DFT results

SiCl4(ads) → SiCl3(ads) + Cl(ads) over Cp-precovered (1.9 per nm²) Co/Si-terminated CoSi(100), lateral cell area: 1.56 nm² by harmonic transition-state theory on rev-vdW-DF2 (remark: this method missed its lab check on clean surfaces' barriers; any barrier to entering the layer is left out; DFT didn't follow the whole path; may be too fast, as any rise to the separated fragments isn't counted) → log₁₀ of the reaction probability per gas-surface collision at 300 °C, without blocking by the layer -0.7
the reaction HCOOH* → COOH* + H* on Ru(10-15) precovered with 2.2 tmm per nm², 1.35 nm² cell, tmm: trimethylenemethane by harmonic transition-state theory on RPBE//rev-vdW-DF2 (remark: the layer has a lower arrangement that the search missed; the barrier may be too high, as the path starts above the reactants' lowest state; counts from the reactant's rearranged layer; the top may be too high, as its layer is in a higher form than the reactant's; the search may have missed a lower arrangement of the layer; any barrier to entering the layer is left out) → log₁₀ of the reaction probability per gas-surface collision at 300 °C, without blocking by the layer -4.5
SiHCl3* → SiHCl2* + Cl* step on Si-terminated NbSi2(10-12) at a CH3 precoverage of 7.8 nm⁻², lateral cell area: 1.53 nm² by harmonic transition-state theory on RPBE//rev-vdW-DF2 (remark: the barrier may be too high, as the path starts above the reactants' lowest state; the surface itself rearranges; the layer rearranges into a higher form than its reference, and a lower one may exist; may include a further rebuilding of the surface; the barrier may be too low, as DFT didn't follow the whole path) → log₁₀ of the reaction probability per gas-surface collision at 300 °C, without blocking by the layer -31.0
reaction SiH3N(CH3)2* → N(CH3)2* + SiH3* on Ni-terminated δ-Ni2Si(100) (axes b < a < c) precovered with 2.9 PF3 per nm², lateral cell area: 1.05 nm² by harmonic transition-state theory on RPBE//rev-vdW-DF2 (remark: may be too fast, as any rise to the separated fragments isn't counted) → log₁₀ of the reaction probability per gas-surface collision at 300 °C, without blocking by the layer -10.9
the reaction Al(CH3)3* → Al(CH3)2* + CH3* on Pt(111) by harmonic transition-state theory on rev-vdW-DF2 (remark: this method missed its lab check on barriers; a reactant or product has no intact minimum; further bonds break past the saddle) → base-10 logarithm of the reactive sticking coefficient at 300 °C 0.0
the reaction AlH3(N(CH3)3)* → AlH3* + N(CH3)3* on Al-terminated θ-CuAl2(001) precovered with 6.2 I per nm², 1.46 nm² cell by harmonic transition-state theory on r²SCAN+rVV10//rev-vdW-DF2 (remark: the same calculation in rev-vdW-DF2 missed its lab check on clean surfaces' barriers; the surface itself rearranges; any barrier to entering the layer is left out; no saddle, and the path may rise further; may be too fast, as any rise to the separated fragments isn't counted) → log₁₀ of the reaction probability per gas-surface collision at 300 °C, without blocking by the layer -1.3
the reaction CH3CH(CH3)OH* → CH3C(CH3)OH* + H* on Rh(111) precovered with 1.9 (EtCp) per nm², 1.57 nm² cell by harmonic transition-state theory on optB88-vdW//rev-vdW-DF2 (remark: the same calculation in rev-vdW-DF2 missed its lab check on clean surfaces' barriers; any barrier to entering the layer is left out; may be too fast, as any rise to the separated fragments isn't counted) → log₁₀ of the reaction probability per gas-surface collision at 300 °C, without blocking by the layer -3.1
H2O* dissociation into OH* + H* on the Ir(211) surface at an acac coverage of 1.6 nm⁻², 1.82 nm² cell, acac: acetylacetonate by harmonic transition-state theory on optB88-vdW//rev-vdW-DF2 (remark: the same calculation in rev-vdW-DF2 missed its lab check on clean surfaces' barriers; the layer has a lower arrangement that the search missed; counts from the reactant's rearranged layer; the top may be too high, as its layer is in a higher form than the reactant's; the search may have missed a lower arrangement of the layer; any barrier to entering the layer is left out) → log₁₀ of the reaction probability per gas-surface collision at 300 °C, without blocking by the layer -1.7
reaction Si2Cl6* → SiCl2SiCl3* + Cl* on Si-terminated PtSi(011) (axes b < a < c) precovered with 3.8 CH3 per nm², lateral cell area: 1.58 nm² by harmonic transition-state theory on RPBE//rev-vdW-DF2 (remark: DFT didn't follow the whole path; may be too fast, as any rise to the separated fragments isn't counted) → log₁₀ of the reaction probability per gas-surface collision at 300 °C, without blocking by the layer -17.9
elementary step HCOOH* → COOH* + H* on (CH3)3CN-covered Mo(321) with 3.0 preadsorbed (CH3)3CN per nm², lateral cell area: 1.67 nm² by harmonic transition-state theory on rev-vdW-DF2 (remark: this method missed its lab check on clean surfaces' barriers; the layer has a lower arrangement that the search missed; counts from the reactant's rearranged layer; the search may have missed a lower arrangement of the layer; any barrier to entering the layer is left out) → log₁₀ of the reaction probability per gas-surface collision at 300 °C, without blocking by the layer 0.0
surface reaction MoI4* → MoI3* + I* on silicon-terminated tetragonal MoSi2(112) precovered with 4.0 N(CH3)2/nm², lateral cell area: 1.24 nm² by harmonic transition-state theory on r²SCAN+rVV10//rev-vdW-DF2 (remark: the same calculation in rev-vdW-DF2 missed its lab check on clean surfaces' barriers; the saddle has no imaginary mode on a rigid slab; the layer rearranges into a higher form than its reference, and a lower one may exist; may be too fast, as any rise to the separated fragments isn't counted) → log₁₀ of the reaction probability per gas-surface collision at 300 °C, without blocking by the layer -4.8
reaction Co(EtCp)2* → Co(EtCp)* + (EtCp)* on Si-terminated CoSi2(111) precovered with 4.7 I per nm², lateral cell area: 1.49 nm² by harmonic transition-state theory on r²SCAN+rVV10//rev-vdW-DF2 (remark: the same calculation in rev-vdW-DF2 missed its lab check on clean surfaces' barriers; DFT didn't follow the whole path; may be too fast, as any rise to the separated fragments isn't counted) → log₁₀ of the reaction probability per gas-surface collision at 300 °C, without blocking by the layer -11.9
reaction Ni(CH2CHCH2)(Cp)* → Ni(cyclo[CCHCHCHCH])(CH2CHCH2)* + H* on Ni/Si-terminated NiSi(111) precovered with 2.6 H per nm², lateral cell area: 1.16 nm² by harmonic transition-state theory on optB88-vdW//rev-vdW-DF2 (remark: the same calculation in rev-vdW-DF2 missed its lab check on clean surfaces' barriers; the layer rearranges into a higher form than its reference, and a lower one may exist; any barrier to entering the layer is left out; may be too fast, as any rise to the separated fragments isn't counted) → log₁₀ of the reaction probability per gas-surface collision at 300 °C, without blocking by the layer -0.9
the reaction WCl5* → WCl4* + Cl* on Si-terminated tetragonal WSi2(112) precovered with 5.6 I per nm², 1.24 nm² cell by harmonic transition-state theory on r²SCAN+rVV10//rev-vdW-DF2 (remark: the same calculation in rev-vdW-DF2 missed its lab check on clean surfaces' barriers; the layer has a lower arrangement that the search missed; the surface itself rearranges; the layer rearranges into a higher form than its reference, and a lower one may exist; may include a further rebuilding of the surface; any barrier to entering the layer is left out; may be too fast, as any rise to the separated fragments isn't counted) → log₁₀ of the reaction probability per gas-surface collision at 300 °C, without blocking by the layer -1.9
the reaction SiH3Cl* → SiH3* + Cl* on Si-terminated NiSi2(111) precovered with 1.7 PF3 per nm², 1.15 nm² cell by harmonic transition-state theory on rev-vdW-DF2 (remark: this method missed its lab check on clean surfaces' barriers; any barrier to entering the layer is left out; only an estimate, as no saddle converged) → log₁₀ of the reaction probability per gas-surface collision at 300 °C, without blocking by the layer -4.6
the reaction AlH3(N(CH3)3)* → AlH3* + N(CH3)3* on Al-terminated Al3Ta(110) precovered with 17.9 Ta per nm², 1.4 nm² cell by harmonic transition-state theory on optB88-vdW//rev-vdW-DF2 (remark: the same calculation in rev-vdW-DF2 missed its lab check on clean surfaces' barriers; may be too fast, as any rise to the separated fragments isn't counted; further bonds break past the saddle) → base-10 logarithm of the reactive sticking coefficient at 300 °C 0.0
breakdown of Ni(PF3)4 already adsorbed on Al/Ni-terminated NiAl(110) into Ni(PF3)3* and PF3* by harmonic transition-state theory on r²SCAN+rVV10//rev-vdW-DF2 (remark: the same calculation in rev-vdW-DF2 missed its lab check on barriers) → base-10 logarithm of the reactive sticking coefficient at 300 °C -12.4
splitting of Al(CH3)2Cl* into Al(CH3)Cl* and CH3* on the aluminum-terminated (100) face of RuAl already carrying 13.0 adsorbed fluorine atoms per square nanometer, lateral cell area: 1.07 nm² by harmonic transition-state theory on r²SCAN+rVV10//rev-vdW-DF2 (remark: the same calculation in rev-vdW-DF2 missed its lab check on clean surfaces' barriers; the barrier may be too high, as the path starts above the reactants' lowest state; the surface itself rearranges; the layer rearranges into a higher form than its reference, and a lower one may exist; any barrier to entering the layer is left out; may be too fast, as any rise to the separated fragments isn't counted) → log₁₀ of the reaction probability per gas-surface collision at 300 °C, without blocking by the layer 0.0
decomposition of SiCl3OH* to SiCl2OH* + Cl* over silicon-terminated Mo3Si(110) with preadsorbed oxygen (11.8 atoms/nm²), lateral cell area: 1.35 nm² by harmonic transition-state theory on optB88-vdW//rev-vdW-DF2 (remark: the same calculation in rev-vdW-DF2 missed its lab check on clean surfaces' barriers; the layer has a lower arrangement that the search missed; the surface itself rearranges) → log₁₀ of the reaction probability per gas-surface collision at 300 °C, without blocking by the layer -6.9